{"formula": "willemite-II trisilicon tetranitride", "sg": "No. 220", "case": "at 15 GPa", "xc": "r²SCAN", "unit-cell parameter a [angstrom]": 6.335, "ρ_calc [g/cm^3]": 3.665, "⟨d_NN⟩ [angstrom]": 1.716, "experiment": "Si3N4 (β, P63/m) at ambient pressure: density 3.2 g/cm³ (whisker)"}